Calculations on C15 YIr₂ [Fd3̄m, no. 227] (at the r2SCAN equilibrium geometry) with r2SCAN meta-GGA yield a ρ₀λ figure of merit in the constant-mean-free-path approximation of 24.9 ×10⁻¹⁶ Ω m².
With GGA-PBEsol, we obtain for a Li-for-Al substitution (LiAl) in β-NiAl (remark: not checked against measurements) a formation energy relative to the unstrained crystal at -1.5% hydrostatic volume strain of -30 meV, a formation energy relative to the unstrained crystal at +1.5% hydrostatic volume strain of 24 meV, a strain-induced change in formation energy, (001) biaxial strain of -2% of -46 meV, a strain-induced change in formation energy, (001) biaxial strain of +2% of 8 meV, a strain-induced shift in formation energy, uniaxial stress along [100], ε = -1% of -5 meV and a strain-induced shift in formation energy, uniaxial stress along [100], ε = +1% of 3 meV.
Calculations on a Ga atom (bonded to 4 O at 1.79 to 2.09 Å and 1 Cl at 2.52 Å; bonded to the added Cl; 0.5 Å into the amorphous InGa3Zn2O8 from the interface) at an O vacancy with added Cl (charge +1; 0.8 Å into the amorphous InGa3Zn2O8 from the interface) in a stack of amorphous Al2O3 on amorphous InGa3Zn2O8 with r2SCAN ΔSCF on HSE06 geometries (remark: atoms' shifts narrowly missed their lab check; one small model of the interface) yield a ΔEB(Ga 2p) relative to the same atom in the defect-free system of 0.80 eV.
Calculations on an In atom (bonded to 6 O at 2.10 to 2.39 Å) in In-Zn-O in the amorphous phase (In:Zn at. ratio 1:5) (quenched structure 2, no defects) with HSE06 on r2SCAN geometries (remark: such values missed their lab check, which had only other elements; a learned potential made the glass) yield a C_Q(¹¹⁵In) of 152 MHz.
With r2SCAN+rVV10, we obtain for an interstitial O atom (Oᵢ) in As1 In1 a Bader charge of the O atom in charge state 0 of -1.21 e.
Calculations on an isolated pair of neutral Zr and Os atoms (lowest electronic state found, classical scattering by the repulsive part of the potential, by centre-of-mass energy) with scalar-relativistic MP2 (remark: not checked against measurements; less sure, as one determinant describes the pair poorly; far from CCSD(T), as second order isn't enough) yield a momentum-transfer cross section at 100 eV of 4.69 Å², a momentum-transfer cross section at 300 eV of 3.23 Å² and a momentum-transfer cross section at 1000 eV of 1.92 Å².
Calculations on the gas-phase reaction SiCl3CH3 → CH3 + SiCl3 with PBE0-D3(BJ) (remark: not checked against measurements) yield a ΔrH(298 K) of 379.8 kJ/mol and a reaction entropy at 298 K and 1 bar of 165 J/(mol K).
With PBE0-D3(BJ)/SMD//B3LYP-D4, we obtain for the aqueous cleavage of the Si-N bond of Si(NH2)2(OH)-NHSiH3 (a cluster model of silicon nitride) by water (helped by acetic acid) (associative pathway, 3 additional explicit waters, etchant concentration 1 mol/L) (remark: this method missed its lab check) a ΔG of the reactant complex vs. separated reactants (25 °C) of -5.0 kJ/mol, a free energy of the Si–O bond-forming transition state TS1 relative to the isolated reactants at 25 °C of 18.7 kJ/mol, a free-energy difference at 25 °C (first intermediate, an adduct, minus separated reactants) of 6.4 kJ/mol, a ΔG of the second intermediate vs. separated reactants (adduct, 25 °C) of -6.0 kJ/mol, a Gibbs free energy change at 25 °C from the separated reactants to the third transition state (2 H transfers) of -5.8 kJ/mol and a Gibbs free energy change for forming the third intermediate (adduct) from the isolated reactants at 25 °C of -46.2 kJ/mol.
With ωB97X-D3(BJ), we obtain for gaseous InF(OH)⁺ (singlet, cation of: fluoro(hydroxo)indium) a R_In–F of 1.850 Å, a R_In–O of 1.880 Å and an angle between the In–F and In–O bonds of 174 degrees.
With r2SCAN meta-GGA, we obtain for a freestanding [111]-oriented nanowire, 1.56 nm in diameter, of cubic Al1 Ir1 [Pm3̄m, no. 221] (wire stoichiometry Al₃₇Ir₃₇, 74 atoms in the 1D unit cell) a density of states at the Fermi level of 0.383 states/(eV atom).
Calculations on the electron-attachment-induced cleavage of vapor-phase ZrH₂ into neutral ZrH and the atomic hydrogen anion with CCSD(T)//ωB97X-D3(BJ) (remark: not checked against measurements; a ground state's spin is unsure) yield a thermochemical threshold Eth(0 K) of 2.35 eV.
Calculations on MoO(CH₃)Cl* dissociation into MoOCl* and CH₃* on Mo(110) with r2SCAN+rVV10//rev-vdW-DF2 (remark: this method puts whole depositions too far uphill) yield a ΔrE for separately adsorbed species of -0.66 eV.
With RPBE//rev-vdW-DF2, we obtain for the reaction Ta(CH3)3Cl2* + SiCl3* → Ta(CH3)3Cl* + SiCl4* on Si-terminated TaSi2(10-12) (remark: this method puts whole depositions too far uphill) a ΔrE for separately adsorbed species of -0.03 eV.
Calculations on the reaction O-H* + Zr(NMe2)4 → O-Zr(NMe2)3* + HNMe2 (Zr(NMe2)4 = tetrakis(dimethylamido)zirconium) at a full inhibitor layer of bis(dimethylamino)dimethylsilane (bound by SiMe2(NMe2)2 + H* → SiC4H12N* + C2H7N; 2.3 per nm²) on hydroxylated monoclinic ZrO₂(1̄11) with 4.5 bridging OH nm⁻² (1.33 nm² supercell) with rev-vdW-DF2//r2SCAN+rVV10 (remark: not checked against measurements; from a constrained structure, not a true saddle; the reference layer relaxed to a lower form) yield a saddle-point energy relative to the isolated reactants of 4.80 eV, a ΔE‡ (from the adsorbed state) of 5.34 eV and a transition-state energy difference between the inhibited and uninhibited surfaces (inhibited − uninhibited, each at its best site) of 6.81 eV.
With r2SCAN on r2SCAN+rVV10 geometries, we obtain for an O atom (in C2H5O3Zn; bonded to C and O) of the adsorbed product of the step O-ZnEt* + O3 → O-Zn(OOOEt)* (earlier: ZnEt2 binds at O-H and loses Et as C2H6) on hydroxylated wz-ZnO(0001) (5.6 μ-OH nm⁻²) (coverage = 0.92/nm2) (remark: the slab has an unscreened polarization field; the product may have lower forms) a ground-state Bader charge of O of -0.64 e.
Calculations on the gas-phase dissociative electron attachment e⁻ + SnMe2(SiH3) → SnMe(SiH3) + CH3⁻ with PBE0-D3(BJ)//ωB97X-D3(BJ) (remark: not checked against measurements) yield a thermochemical threshold Eth(0 K) of 1.90 eV.
Calculations on bis(ethylcyclopentadienyl)ruthenium adsorbed on a full inhibitor layer of 2,2,6,6-tetramethyl-3,5-heptanedione (enol) (bound by Hthd + NH2* → C11H19O2* + NH3; 1.7 per nm²) on a-Si₃N₄ surface bearing 4.3 NH₂ groups and 4.3 NH groups per nm² (surface cell area 1.16 nm², p = 10 Pa) with transition-state theory on rev-vdW-DF2//r2SCAN+rVV10 (remark: not checked against measurements; one patch of a glass that a learned potential made; the slab has a lower form; with estimated vibrations) yield a log10(θ) at adsorption-desorption equilibrium for the intact molecule, 250 °C, reactions ignored of -8.2.
Calculations on gaseous Si(NMe2)⁻ (triplet, anion of: (dimethylamido)silicon) with B2GP-PLYP-D3(BJ)//ωB97X-D3(BJ) (remark: the singlet is spin-contaminated, so the true gap may differ much; a ground state's spin is unsure) yield an E(singlet) − E(triplet) of 0.09 eV.
Calculations on a surface O atom (bonded to Si, and to W of the adsorbate; 0.4 Å below the adsorbate-free surface's top heavy atom) beside the adsorbed product of the step O-W(NtBu)2(NMe2)* + H2O → O-W(NtBu)2(OH)* + HNMe2 (earlier: W(NtBu)2(NMe2)2 binds at O-H and loses NMe2 as HNMe2) on (101)-oriented α-cristobalite SiO₂ with a single-silanol surface concentration of 4.9 × 10¹⁴ cm⁻² (coverage = 0.61/nm2) with r2SCAN+rVV10 (remark: the product may have lower forms) yield an O–Si bond length of 1.61 Å and a r(O_surf–W_ads) of 1.89 Å.
With DFT-LDA, we obtain for monoclinic P21/c Hf₀.₅Zr₀.₅O₂ doped with 6.25% Ti on the cation sites (epitaxially strained to the (111) plane of the polar phase at +3% biaxial strain, in its own lowest-energy orientation, single Hf₁₅Zr₁₅Ti₂O₆₄ SQS) (remark: not checked against measurements) an orientationally averaged static dielectric constant, clamped cell of 21.2, a zero-frequency out-of-plane permittivity, strain-clamped, with long axis roughly 55° and twofold axis roughly 55° from the film normal and the normal in the obtuse monoclinic angle of 21.4, an orientationally averaged ε∞ of 5.42, an ε_min^S (static, smallest principal value) of 16.7, an intermediate principal static dielectric constant at constant strain of 22.4 and a largest principal low-frequency dielectric constant, clamped (fixed strain) of 24.3.
Calculations on a superlattice of alternating (001) layers of anatase TiO₂ and GeO₂ (2/2 cation monolayers per period, unstressed, P21/m phase, axes as in the undistorted anatase cell, a ≤ b) with PBEsol on r2SCAN+rVV10 geometries (remark: this method missed its lab check) yield an optical dielectric constant along the a axis of 5.34, a high-frequency dielectric constant along b of 5.40 and a high-frequency relative permittivity parallel to the c axis of 5.14.
Calculations on Li and Hf co-doped wurtzite GaN (12.5% and 25% of cation sites, respectively) (stress-free, Ga₃₀Hf₁₂Li₆N₄₈ SQS supercell, one configuration, monodomain) with r2SCAN+rVV10 (remark: not checked against measurements) yield an elastic modulus C11 of 259 GPa, an elastic modulus C12 of 123 GPa, an elastic modulus C13 of 109 GPa, an elastic modulus C33 of 165 GPa and an elastic modulus C44 of 77 GPa.
Calculations on strontium-doped ZrO₂, monoclinic P21/c polymorph, 3.12% cation-site substitution, 1.56% of O sites vacant as compensation (epitaxially strained to the (001) plane of the polar phase at -2% biaxial strain, in its own lowest-energy orientation, single Zr₃₁SrO₆₃ SQS) with r2SCAN+rVV10 yield a β of 97.7 degrees, a volume per cation of 34.20 Å3 and an in-plane film stress, averaged over the two in-plane directions (tensile > 0) of -9.2 GPa.
With RPBE//rev-vdW-DF2, we obtain for SiCl adsorbed on Si-terminated C54-TiSi2(111) precovered with 17.6 Si per nm² (1.36 nm² cell) (remark: the same calculation in rev-vdW-DF2 missed its lab check on clean surfaces; the surface itself rearranges; the layer rearranges into a lower form than its reference; an adsorbed state may be short-lived; the layer has a lower arrangement that the search missed; the search may have missed a lower arrangement of the layer) an E_f [SiH₄(g)/HCl(g)/H₂(g) reference] of -0.93 eV and a coverage-induced change in adsorption energy from the clean surface (positive if weaker) of -0.47 eV.
Calculations on the gas-phase reaction SCl2 → SCl + Cl with r2SCAN-D4//PBE0-D3(BJ) (remark: not checked against measurements) yield a bond dissociation enthalpy (BDE) at 298 K of 254.6 kJ/mol.
Calculations on the reaction Ru(CO)4* → Ru(CO)3* + CO* on Ru/Si-terminated CsCl-type RuSi(110) with r2SCAN+rVV10//rev-vdW-DF2 (remark: this method puts whole depositions too far uphill) yield a ΔrE for separately adsorbed species of -0.40 eV.
Calculations on an isolated pair of neutral F and Ru atoms (lowest electronic state found, head-on collision, by centre-of-mass energy) with scalar-relativistic r2SCAN (remark: not checked against measurements) yield an apsis of the collision at 1000 eV of 0.4612 Å and an apsis of the collision at 3000 eV of 0.3014 Å.
With PBE0-D3(BJ)/SMD//B3LYP-D4 with 12 explicit outer waters, we obtain for the aqueous equilibrium [SiF2(OH)2(H2O)] + HF ⇌ [SiF3(OH)(H2O)2] (remark: not checked against measurements, and ωB97M-V/SMD's mean absolute error on binding constants is 1.8 log units) a logarithmic equilibrium constant log K at 25 °C of 1.6.
With GGA-PBEsol, we obtain for (In + Ta)-doped rutile TiO₂ (8-f.u. cell, Ti sites substituted with 4 In and 4 Ta) (lowest-energy configuration found, zero stress, space group P4̄21m, axes of the ideal rutile cell with a ≤ b) (remark: the same calculation in PBEsol on the r2SCAN+rVV10 structure missed its lab check) an optical dielectric constant along the a axis of 5.14, a high-frequency dielectric constant along b of 5.14 and a high-frequency relative permittivity parallel to the c axis of 5.52.
With r2SCAN meta-GGA, we obtain for a Ga atom (neighbours O at 1.90, 1.94, 1.99 and 2.03 Å; nearest metal In at 3.03 Å; 1.85 Å from the defect) with the most spin in its sphere at an O vacancy (charge +1; the missing O was bonded to 2 Ga; nearest metals Ga at 1.9 Å, Ga at 2.4 Å, Zn at 2.7 Å, Ga at 2.9 Å and Zn at 3.0 Å) in amorphous phase of In-Ga-Zn-O with 1:4:1 cation stoichiometry (remark: a learned potential made the glass; this form is never the stable one in HSE06) a s-projected atomic spin population (PAW sphere) of 0.123 electrons, an α minus β p-electron population in the atom's PAW sphere of 0.093 electrons and a d spin density integrated over the atom's PAW sphere of 0.005 electrons.
With r2SCAN meta-GGA, we obtain for the L12 Al3Sc(111) / 3 atomic planes of Ta-terminated rock-salt TaN(111) / L12 Al3Sc(111) junction (written from the bottom layer up, lattice-matched with 4:13:4 surface cells, strains up to 2.1%, close-packed rows misoriented by 14° at the lower interface and 14° at the upper, upper lead in the same crystal orientation as the lower) (remark: this method missed its lab check; an idealized interface) a Wa, TaN/overlying Al₃Sc interface of 3.53 J/m2.
With r2SCAN-D4//ωB97X-D3(BJ), we obtain for gaseous RhF (name: rhodium monofluoride) (remark: the singlet is spin-contaminated, so the true gap may differ much; an electronic state is unsure) an E(singlet) − E(triplet) of 0.29 eV.